Relaxed structures from a DFT study of these cases:
- an As vacancy with added 2 H near the interface of Al2O3 on Ga-terminated GaAs(001)
- an As vacancy near the interface of Al2O3 on Ga-terminated GaAs(001)

They can include metastable forms and reference structures, such as a clean host or a free molecule. Learned potentials proposed many of the starting structures, and made any amorphous part.

A periodic cell (Al56As47Ga56H4O95, charge -2, net moment 1 μB), relaxed in r2SCAN:
258
Lattice="11.3358 0 0 0 11.3358 0 -0.0466 0.1965 31.2178" pbc="T T T"
O 1.717 4.07 0.25
Ga 8.667 8.698 0.155
Ga 2.584 8.823 0.234
Ga 8.166 2.749 0.261
Ga 5.8 5.502 0.314
Ga 0.137 11.252 0.308
Ga 5.274 0.476 0.496
Ga 2.86 2.903 0.992
As 9.817 4.296 1.372
As 1.264 7.155 1.464
As 7.067 7.264 1.472
As 4.105 10.06 1.701
As 9.897 10.059 1.728
As 1.335 1.328 1.91
As 6.968 1.467 1.873
As 4.37 4.447 1.943
Ga 8.462 5.741 2.915
Ga 11.218 2.964 2.986
Ga 2.696 5.847 3.034
Ga 11.299 8.534 3.049
Ga 5.615 8.606 2.994
Ga 8.45 0.042 3.19
Ga 5.698 2.972 3.331
Ga 2.784 11.346 3.299
As 1.328 4.349 4.431
As 9.852 7.125 4.434
As 4.168 7.232 4.444
As 9.843 1.56 4.49
As 7.001 9.955 4.514
As 4.2 1.511 4.605
As 7.135 4.437 4.561
As 1.322 9.921 4.578
Ga 11.251 0.098 5.91
Ga 2.732 2.95 5.937
Ga 11.272 5.745 5.899
Ga 5.592 5.813 5.893
Ga 8.444 8.537 5.908
Ga 5.625 0.073 5.976
Ga 8.473 2.944 5.969
Ga 2.794 8.574 5.972
As 1.325 1.503 7.335
As 7.038 1.516 7.347
As 4.184 4.378 7.301
As 1.361 7.149 7.332
As 7.008 7.179 7.349
As 9.846 9.997 7.308
As 9.884 4.343 7.356
As 4.194 10.005 7.367
Ga 5.589 2.948 8.738
Ga 11.294 8.6 8.747
Ga 2.748 0.081 8.766
Ga 8.447 0.077 8.761
Ga 11.255 2.908 8.791
Ga 8.427 5.734 8.761
Ga 2.784 5.767 8.773
Ga 5.619 8.61 8.801
As 4.158 1.532 10.122
As 1.361 4.333 10.145
As 9.876 7.155 10.117
As 9.836 1.486 10.199
As 7.009 4.326 10.175
As 4.18 7.2 10.192
As 1.354 10.003 10.2
As 7.045 10.027 10.185
Ga 11.255 0.077 11.643
Ga 5.587 0.153 11.552
Ga 2.726 2.905 11.58
Ga 8.373 2.865 11.643
Ga 5.615 5.787 11.596
Ga 11.293 5.753 11.566
Ga 8.499 8.562 11.561
Ga 2.791 8.611 11.681
As 9.884 4.298 12.939
As 4.131 4.352 12.925
As 1.325 1.527 13.044
As 1.338 7.135 13.036
As 7.035 7.227 12.963
As 9.845 9.98 13.019
As 4.269 10.072 13.001
As 6.95 1.467 13.084
Ga 8.488 5.769 14.262
Ga 2.853 0.157 14.403
Ga 5.471 2.977 14.395
Ga 11.164 2.891 14.504
Ga 2.782 5.705 14.454
Ga 11.302 8.618 14.455
Ga 6.026 9.004 14.495
Ga 8.01 10.924 14.493
As 7.004 4.429 15.61
As 4.302 7.262 15.558
As 9.675 1.275 15.705
As 9.797 7.149 15.814
As 1.585 9.96 15.774
As 4.02 1.701 15.963
As 1.276 4.345 15.95
H 6.372 10.575 16.657
Ga 0.108 0.137 16.949
Ga 8.145 2.759 16.886
Ga 5.734 5.975 17.013
Ga 5.592 0.41 17.273
Ga 0.093 6.065 17.303
Ga 2.897 8.236 17.259
Ga 2.269 2.719 17.556
Ga 8.47 8.187 17.58
H 8.198 9.706 17.694
O 6.804 1.799 17.937
O 6.747 7.357 17.892
O 1.143 7.609 17.868
H 4.975 5.089 18.071
O 1.182 1.252 18.157
O 8.606 3.623 18.446
O 11.069 10.415 18.432
O 4.206 8.386 18.643
O 4.525 11.171 18.734
O 11.176 5.068 18.871
O 9.859 7.835 18.925
Al 0.249 8.78 18.917
O 2.752 3.763 19.088
O 1.962 9.921 19.404
Al 7.427 2.439 19.515
Al 5.951 7.773 19.501
Al 0.97 11.392 19.553
Al 9.891 3.896 19.671
Al 3.658 9.653 19.784
Al 1.243 4.73 20.012
Al 5.172 0.551 20.148
Al 4.338 3.724 20.106
O 6.247 3.791 20.085
O 6.878 0.67 20.328
O 0.225 3.151 20.315
O 5.221 6.305 20.349
O 1.946 6.463 20.323
O 7.516 7.02 20.293
O 8.994 2.345 20.388
Al 9.096 7.657 20.533
O 6.094 9.322 20.504
O 4.358 2.038 20.725
Al 6.996 5.382 20.739
O 0.123 8.598 20.724
O 8.969 4.958 20.849
O 10.852 11.327 20.779
O 1.802 0.943 20.995
Al 3.593 6.608 21.006
O 8.822 9.346 21.084
O 3.726 8.405 21.189
Al 7.393 10.452 21.211
O 4.16 10.877 21.249
O 3.433 4.662 21.305
Al 9.694 1.162 21.365
Al 0.659 7.03 21.465
O 0.31 5.243 21.641
Al 10.463 9.811 21.595
Al 0.864 2.273 21.661
Al 3.33 1.09 21.841
O 9.961 7.125 22.084
O 8.571 0.224 22.244
Al 4.988 9.286 22.182
Al 9.957 5.259 22.362
O 6.748 5.258 22.517
O 10.752 1.871 22.628
O 2.157 2.8 22.788
O 3.58 6.502 22.942
O 6.473 10.332 22.854
Al 3.073 4.491 23.032
O 6.012 7.893 23.045
O 1.094 7.63 23.086
O 6.684 2.127 23.253
O 9.013 3.869 23.313
Al 5.415 6.203 23.345
O 10.779 9.703 23.345
O 3.982 0.864 23.483
Al 7.219 3.829 23.47
O 3.724 9.398 23.632
O 4.689 4.323 23.691
Al 7.648 0.356 23.75
Al 10.673 7.595 23.831
Al 2.707 7.88 23.783
Al 9.834 2.48 24.009
O 10.644 5.801 24.024
Al 7.105 8.902 24.066
O 1.502 0.717 24.255
Al 5.34 1.664 24.265
Al 0.39 10.701 24.478
Al 3.089 10.888 24.484
Al 1.555 2.598 24.59
O 2.073 4.452 24.555
O 8.237 10.202 24.581
O 8.796 7.816 24.683
O 8.76 1.405 24.843
O 11.172 3.087 24.965
O 5.323 6.286 25.105
O 1.758 9.748 25.081
O 6.414 0.516 25.207
O 6.864 4.226 25.15
Al 10.895 4.806 25.399
Al 5.056 4.453 25.459
O 2.368 7.2 25.489
Al 9.492 9.393 25.479
O 4.735 2.643 25.576
O 11.035 8.159 25.585
O 6.117 8.97 25.633
O 10.604 10.796 25.821
Al 2.273 5.471 26.008
O 3.987 11.394 25.967
Al 1.352 8.47 26.232
O 9.423 5.132 26.343
Al 7.792 1.166 26.409
O 2.046 2.312 26.364
Al 5.881 7.347 26.353
Al 5.653 10.539 26.373
Al 8.996 7.119 26.487
Al 3.716 1.731 26.616
Al 7.642 4.583 26.701
O 3.767 4.87 26.671
O 0.655 5.235 26.737
O 7.374 6.521 26.826
O 7.937 2.792 27.047
O 8.898 8.929 27.091
Al 10.543 11.092 27.547
O 4.633 7.242 27.595
O 6.688 11.507 27.612
O 9.084 0.694 27.807
Al 0.877 2.304 27.756
O 6.069 4.542 27.775
O 2.099 9.009 27.773
O 4.847 9.844 27.862
O 0.711 0.56 28.008
O 10.69 3.165 27.988
O 9.968 6.927 27.992
Al 10.42 5.184 28.09
O 4.359 1.688 28.236
Al 4.523 5.548 28.267
Al 9.032 2.655 28.43
Al 3.761 8.543 28.399
O 11.018 9.71 28.512
O 8.65 4.521 28.752
Al 9.667 8.556 28.756
Al 4.841 11.323 28.778
Al 1.43 10.356 28.912
O 1.869 2.842 29.111
O 3.073 5.373 29.163
Al 7.704 11.463 29.213
Al 6.97 4.865 29.274
O 3.028 11.294 29.292
Al 3.139 1.721 29.541
O 0.12 5.355 29.573
O 5.713 6.047 29.719
O 8.43 9.846 29.704
Al 1.726 4.574 29.796
O 8.297 1.852 29.878
O 3.542 8.477 30.08
O 6.022 11.457 30.088
H 10.788 0.952 30.383
O 9.791 7.729 30.46
O 1.183 10.14 30.697
O 6.898 4.214 30.904
O 3.943 1.973 31.062
Ga 10.866 6.263 31.132

A periodic cell (Al56As47Ga56H4O95, charge -3), relaxed in r2SCAN:
258
Lattice="11.3358 0 0 0 11.3358 0 -0.0466 0.1965 31.2178" pbc="T T T"
O 1.734 4.065 0.241
Ga 8.679 8.7 0.153
Ga 2.604 8.821 0.225
Ga 8.181 2.748 0.261
Ga 5.816 5.497 0.319
Ga 0.155 11.248 0.313
Ga 5.286 0.468 0.482
Ga 2.873 2.895 0.984
As 9.837 4.287 1.373
As 1.286 7.148 1.46
As 7.087 7.253 1.479
As 4.129 10.046 1.7
As 9.918 10.046 1.729
As 1.356 1.317 1.915
As 6.985 1.45 1.866
As 4.386 4.43 1.943
Ga 8.477 5.721 2.926
Ga 11.231 2.944 2.999
Ga 2.708 5.824 3.038
Ga 5.631 8.583 3.007
Ga 11.314 8.514 3.054
Ga 8.466 0.023 3.191
Ga 5.709 2.946 3.332
Ga 2.801 11.325 3.303
As 1.345 4.322 4.441
As 9.869 7.1 4.442
As 9.86 1.531 4.502
As 4.182 7.198 4.452
As 7.028 9.929 4.519
As 4.218 1.483 4.613
As 7.147 4.406 4.567
As 1.34 9.894 4.583
Ga 11.266 0.059 5.932
Ga 11.281 5.71 5.913
Ga 5.597 5.767 5.913
Ga 8.463 8.506 5.93
Ga 5.644 0.037 5.982
Ga 2.743 2.912 5.956
Ga 8.48 2.909 5.984
Ga 2.804 8.536 5.983
As 4.195 4.324 7.332
As 1.374 7.106 7.344
As 9.873 9.953 7.339
As 1.344 1.457 7.356
As 7.053 1.471 7.361
As 9.89 4.306 7.366
As 7.012 7.142 7.355
As 4.219 9.959 7.365
Ga 5.593 2.87 8.779
Ga 11.255 2.86 8.806
Ga 2.783 5.717 8.801
Ga 8.42 5.691 8.775
Ga 11.321 8.543 8.792
Ga 5.625 8.563 8.824
Ga 2.779 11.354 8.782
Ga 8.461 11.369 8.791
As 9.86 7.11 10.134
As 4.19 1.423 10.176
As 9.848 1.44 10.221
As 1.358 4.276 10.162
As 7.007 4.272 10.187
As 4.181 7.156 10.214
As 1.419 9.933 10.228
As 7.056 9.969 10.206
Ga 2.734 2.822 11.58
Ga 5.592 5.713 11.61
Ga 11.261 5.693 11.579
Ga 8.511 8.534 11.61
Ga 11.291 11.337 11.631
Ga 8.354 2.807 11.675
Ga 5.635 11.383 11.656
Ga 2.828 8.54 11.781
As 4.085 4.292 12.93
As 1.343 1.447 13.038
As 9.873 4.228 12.962
As 7.047 7.123 12.958
As 9.87 9.972 13.017
As 6.988 1.397 13.144
As 1.29 7.066 13.053
As 4.358 9.951 13.175
Ga 8.518 5.719 14.329
Ga 5.455 2.913 14.368
Ga 2.864 0.119 14.452
Ga 11.189 2.831 14.515
Ga 2.535 5.462 14.461
Ga 11.252 8.567 14.468
Ga 5.878 8.51 14.683
Ga 8.069 10.848 14.655
As 6.975 4.346 15.62
As 4.078 6.903 15.598
As 9.716 1.245 15.725
As 1.576 9.91 15.777
As 9.595 7.292 15.866
As 3.919 1.781 15.963
As 0.966 4.402 16.013
H 6.46 10.939 16.315
Ga 7.412 8.437 16.662
Ga 8.177 2.725 16.897
Ga 0.122 11.434 16.987
Ga 5.55 5.694 17.072
Ga 5.57 0.525 17.177
Ga 2.889 8.179 17.224
Ga 2.119 2.829 17.525
Ga 10.993 6.488 17.733
O 6.497 7.135 17.815
H 7.764 9.509 17.751
O 1.19 7.686 17.915
O 6.782 1.839 17.971
O 1.165 1.285 18.161
H 4.877 4.729 18.187
O 8.645 3.586 18.463
O 11.101 10.43 18.51
O 4.202 8.395 18.592
O 4.633 11.135 18.654
O 11.157 5.032 18.893
O 2.663 3.805 19.089
O 10.3 7.66 19.119
Al 0.459 8.872 19.058
Al 5.971 7.752 19.439
O 2.033 10.016 19.386
Al 7.449 2.482 19.531
Al 0.989 0.127 19.571
Al 9.903 3.897 19.707
Al 3.725 9.684 19.721
Al 5.248 0.583 20.045
Al 4.35 3.794 20
Al 1.239 4.756 20.018
O 6.3 3.831 20.109
O 7.569 7.027 20.166
O 6.94 0.669 20.324
O 1.939 6.512 20.324
O 0.207 3.157 20.365
O 5.246 6.334 20.351
Al 9.151 7.651 20.449
O 8.969 2.412 20.481
O 6.133 9.3 20.473
O 4.395 2.068 20.593
Al 7.038 5.418 20.723
O 10.886 11.412 20.811
O 8.995 5.011 20.859
O 0.323 8.788 20.875
O 1.848 0.983 21.009
Al 3.601 6.645 20.978
O 8.889 9.356 20.984
O 3.753 8.443 21.146
Al 7.438 10.437 21.163
O 4.243 10.913 21.172
O 3.463 4.695 21.265
Al 9.708 1.211 21.398
Al 0.656 7.1 21.47
Al 10.482 9.879 21.611
Al 3.421 1.101 21.745
Al 0.882 2.283 21.692
O 0.344 5.282 21.659
O 10.022 7.186 22.053
Al 5.027 9.301 22.131
O 8.626 0.192 22.245
Al 9.993 5.307 22.359
O 6.785 5.308 22.509
O 10.772 1.886 22.677
O 2.146 2.879 22.8
O 6.514 10.338 22.822
O 3.594 6.541 22.917
Al 3.073 4.537 22.994
O 6.031 7.917 23.028
O 1.112 7.641 23.122
O 6.713 2.158 23.224
O 9.038 3.909 23.321
Al 5.426 6.231 23.312
O 4.006 0.904 23.416
Al 7.246 3.865 23.445
O 10.754 9.735 23.387
O 3.743 9.44 23.589
Al 7.666 0.375 23.727
O 4.698 4.359 23.651
Al 10.7 7.647 23.821
Al 2.73 7.918 23.77
Al 9.852 2.527 24.031
O 10.637 5.852 24.029
Al 7.121 8.929 24.053
Al 5.354 1.703 24.223
O 1.526 0.761 24.251
Al 3.102 10.932 24.432
Al 0.406 10.75 24.477
Al 1.574 2.658 24.582
O 2.1 4.511 24.558
O 8.229 10.243 24.608
O 8.808 7.859 24.669
O 8.77 1.436 24.836
O 11.192 3.137 24.983
O 6.865 4.244 25.132
O 5.329 6.312 25.078
O 1.777 9.784 25.056
O 6.415 0.555 25.179
Al 5.053 4.484 25.416
Al 10.916 4.857 25.396
O 4.727 2.675 25.533
O 2.411 7.247 25.494
Al 9.515 9.433 25.458
O 11.05 8.186 25.593
O 6.117 8.993 25.611
O 10.626 10.834 25.826
O 3.996 11.427 25.924
Al 2.299 5.518 26.009
Al 1.373 8.509 26.211
O 9.438 5.155 26.345
Al 5.89 7.37 26.328
Al 5.657 10.569 26.335
Al 7.8 1.193 26.39
O 2.059 2.347 26.357
Al 9.013 7.157 26.473
Al 3.727 1.758 26.586
Al 7.648 4.61 26.678
O 3.795 4.9 26.666
O 0.676 5.284 26.738
O 7.388 6.548 26.795
O 7.954 2.819 27.039
O 8.922 8.963 27.08
O 6.693 0.195 27.59
O 4.66 7.264 27.592
Al 10.553 11.113 27.55
Al 0.892 2.326 27.745
O 9.089 0.711 27.803
O 6.102 4.567 27.781
O 2.11 9.039 27.76
O 4.849 9.873 27.827
O 0.723 0.584 28.009
O 10.707 3.185 27.985
O 9.969 6.95 27.991
Al 10.432 5.209 28.089
O 4.373 1.71 28.207
Al 4.554 5.568 28.264
Al 9.047 2.679 28.425
Al 3.775 8.57 28.376
O 11.03 9.736 28.522
Al 4.862 11.348 28.747
O 8.682 4.537 28.772
Al 9.68 8.578 28.751
Al 1.447 10.378 28.906
O 1.888 2.86 29.1
O 3.107 5.38 29.166
Al 7.72 11.478 29.194
Al 6.999 4.88 29.28
O 3.048 11.314 29.273
Al 3.159 1.739 29.521
O 0.145 5.377 29.567
O 5.742 6.062 29.726
O 8.439 9.857 29.7
Al 1.75 4.589 29.79
O 8.312 1.864 29.87
O 3.556 8.493 30.058
O 6.035 11.469 30.066
H 10.8 0.951 30.393
O 9.806 7.739 30.457
O 1.211 10.15 30.693
O 6.911 4.212 30.903
O 3.959 1.973 31.048
Ga 10.881 6.27 31.131

A periodic cell (Al56As47Ga56H4O95, charge -1), relaxed in r2SCAN:
258
Lattice="11.3358 0 0 0 11.3358 0 -0.0466 0.1965 31.2178" pbc="T T T"
Ga 8.673 8.698 0.167
Ga 2.59 8.816 0.242
Ga 8.175 2.745 0.265
O 1.73 4.069 0.265
Ga 5.808 5.492 0.323
Ga 0.145 11.245 0.32
Ga 5.282 0.468 0.506
Ga 2.87 2.897 1.002
As 9.83 4.287 1.38
As 1.277 7.143 1.472
As 7.078 7.253 1.482
As 4.119 10.046 1.709
As 9.911 10.049 1.742
As 1.35 1.317 1.922
As 6.985 1.455 1.879
As 4.386 4.434 1.956
Ga 8.476 5.729 2.918
Ga 11.232 2.953 2.991
Ga 2.709 5.832 3.038
Ga 5.626 8.59 3.001
Ga 11.313 8.521 3.053
Ga 8.467 0.032 3.199
Ga 5.717 2.956 3.334
Ga 2.802 11.332 3.304
As 1.347 4.331 4.441
As 9.871 7.108 4.441
As 9.865 1.546 4.504
As 4.183 7.209 4.456
As 7.021 9.937 4.52
As 4.224 1.49 4.611
As 7.155 4.419 4.566
As 1.342 9.903 4.583
Ga 11.278 0.079 5.911
Ga 2.756 2.928 5.935
Ga 11.291 5.727 5.901
Ga 5.61 5.786 5.894
Ga 8.464 8.518 5.907
Ga 5.649 0.051 5.977
Ga 8.495 2.932 5.973
Ga 2.807 8.551 5.974
As 1.361 1.476 7.341
As 4.212 4.343 7.312
As 1.377 7.126 7.345
As 7.032 7.15 7.349
As 9.87 9.978 7.31
As 7.067 1.494 7.35
As 9.908 4.327 7.367
As 4.222 9.972 7.366
Ga 5.616 2.904 8.745
Ga 11.298 8.573 8.748
Ga 8.488 0.067 8.757
Ga 11.291 2.886 8.779
Ga 2.81 5.735 8.765
Ga 8.449 5.718 8.764
Ga 5.641 8.571 8.793
Ga 2.792 11.385 8.76
As 4.215 1.465 10.148
As 1.393 4.302 10.142
As 9.866 7.155 10.143
As 9.883 1.469 10.204
As 7.041 4.289 10.179
As 4.218 7.153 10.192
As 1.388 9.969 10.184
As 7.076 10.003 10.166
Ga 2.77 2.854 11.55
Ga 11.304 5.732 11.529
Ga 5.66 0.076 11.582
Ga 8.432 2.864 11.638
Ga 5.644 5.732 11.599
Ga 2.803 8.556 11.646
Ga 8.477 8.579 11.59
Ga -0.008 11.396 11.616
As 4.179 4.259 12.921
As 9.91 4.318 12.945
As 1.39 1.498 13.044
As 1.35 7.087 12.998
As 7.061 7.164 12.983
As 9.951 9.941 12.998
As 4.268 10.012 12.995
As 7.015 1.454 13.093
Ga 2.917 0.141 14.428
Ga 11.262 2.938 14.444
Ga 2.666 5.507 14.353
Ga 8.619 5.832 14.356
Ga 5.602 8.525 14.432
Ga 8.52 11.317 14.405
Ga 5.523 2.937 14.455
Ga -0.011 8.505 14.493
H 7.748 10.321 15.377
As 7.04 4.474 15.602
As 4.059 6.98 15.587
As 1.62 9.928 15.743
As 9.864 1.455 15.803
As 9.74 7.316 15.925
As 4.169 1.568 16.024
As 1.282 4.291 15.977
Ga 6.413 9.257 16.598
Ga 8.142 2.808 16.905
Ga 0.204 0.106 16.962
Ga 5.745 6.02 17.008
Ga 2.848 8.241 17.245
Ga 0.069 6.1 17.266
Ga 5.767 0.19 17.398
Ga 2.36 2.674 17.565
O 6.495 7.684 17.729
O 6.904 1.721 17.932
O 1.148 7.628 17.891
O 1.234 1.245 18.167
H 5.158 5.174 18.173
H 9.476 7.77 18.219
O 11.073 10.433 18.439
O 8.576 3.659 18.468
O 4.121 8.455 18.616
O 11.17 5.084 18.839
O 4.497 11.201 18.801
O 9.995 7.855 19.04
Al 0.378 8.846 18.984
O 2.785 3.771 19.073
O 1.929 9.953 19.439
Al 7.423 2.432 19.528
Al 5.915 7.823 19.471
Al 0.944 11.438 19.59
Al 9.878 3.93 19.673
Al 3.633 9.697 19.807
Al 1.221 4.764 20.001
Al 4.315 3.72 20.141
O 6.215 3.784 20.073
O 7.496 6.998 20.097
Al 5.131 0.581 20.224
O 6.846 0.692 20.347
O 0.223 3.179 20.303
O 5.202 6.349 20.341
O 1.929 6.485 20.33
O 8.99 2.365 20.395
O 6.072 9.342 20.501
Al 9.03 7.645 20.553
Al 6.955 5.398 20.697
O 4.326 2.06 20.796
O 8.948 5.003 20.837
O 0.148 8.635 20.777
O 10.82 11.333 20.786
O 1.769 0.973 21.014
Al 3.576 6.63 21.019
O 8.788 9.34 21.08
O 3.714 8.427 21.183
Al 7.369 10.464 21.226
O 3.414 4.686 21.314
O 4.116 10.897 21.3
Al 9.677 1.177 21.378
Al 0.646 7.049 21.485
O 0.274 5.267 21.627
Al 10.432 9.816 21.613
Al 0.843 2.318 21.67
Al 3.277 1.124 21.905
O 9.916 7.146 22.089
O 8.556 0.225 22.245
Al 4.961 9.302 22.206
Al 9.928 5.278 22.368
O 6.73 5.281 22.484
O 10.735 1.9 22.626
O 2.159 2.801 22.795
O 6.454 10.345 22.859
Al 3.074 4.507 23.047
O 3.571 6.523 22.95
O 6.011 7.906 23.039
O 1.075 7.627 23.111
O 6.669 2.138 23.254
O 8.989 3.883 23.298
Al 5.408 6.221 23.351
O 10.754 9.707 23.362
O 3.967 0.874 23.522
Al 7.193 3.848 23.457
O 4.694 4.341 23.693
O 3.711 9.398 23.652
Al 7.639 0.367 23.761
Al 10.649 7.608 23.849
Al 2.686 7.887 23.814
Al 9.817 2.506 24.014
O 10.623 5.81 24.023
Al 7.098 8.908 24.079
O 1.488 0.721 24.26
Al 5.337 1.672 24.283
Al 0.377 10.704 24.491
Al 3.08 10.89 24.513
Al 1.547 2.604 24.607
O 2.071 4.459 24.562
O 8.227 10.213 24.585
O 8.784 7.828 24.69
O 8.754 1.416 24.842
O 11.163 3.106 24.961
O 6.864 4.244 25.144
O 5.321 6.302 25.109
O 1.744 9.748 25.096
O 6.41 0.525 25.216
Al 10.89 4.823 25.404
Al 5.058 4.466 25.47
O 2.357 7.205 25.51
Al 9.477 9.405 25.494
O 4.733 2.658 25.587
O 11.019 8.161 25.603
O 6.11 8.978 25.639
O 10.594 10.803 25.833
Al 2.269 5.476 26.024
O 3.982 11.4 25.99
O 9.42 5.143 26.348
Al 1.336 8.473 26.256
Al 7.792 1.173 26.417
O 2.042 2.319 26.373
Al 5.88 7.356 26.365
Al 5.651 10.545 26.387
Al 8.995 7.127 26.502
Al 3.716 1.743 26.631
Al 7.641 4.592 26.699
O 3.767 4.878 26.676
O 0.649 5.244 26.743
O 7.372 6.528 26.832
O 7.939 2.801 27.046
O 8.889 8.934 27.104
O 6.689 0.177 27.619
O 4.634 7.245 27.606
Al 10.543 11.098 27.56
O 9.083 0.7 27.813
Al 0.877 2.307 27.773
O 6.069 4.547 27.774
O 2.099 9.011 27.787
O 4.849 9.845 27.874
O 0.712 0.562 28.02
O 10.691 3.169 27.994
O 9.966 6.931 28.006
Al 10.42 5.187 28.102
O 4.359 1.693 28.249
Al 4.522 5.551 28.277
Al 9.032 2.66 28.433
Al 3.763 8.546 28.41
O 11.018 9.712 28.519
O 8.652 4.522 28.759
Al 9.667 8.56 28.77
Al 4.84 11.325 28.789
Al 1.431 10.358 28.924
O 1.87 2.841 29.127
O 3.067 5.376 29.164
Al 7.706 11.465 29.221
Al 6.97 4.859 29.278
O 3.029 11.295 29.305
Al 3.14 1.721 29.557
O 0.122 5.353 29.585
O 5.711 6.037 29.728
O 8.435 9.848 29.718
Al 1.729 4.574 29.81
O 8.302 1.854 29.883
O 3.551 8.473 30.091
O 6.026 11.457 30.096
H 10.794 0.95 30.401
O 9.797 7.731 30.474
O 1.187 10.132 30.708
O 6.906 4.209 30.91
O 3.95 1.966 31.076
Ga 10.869 6.264 31.141
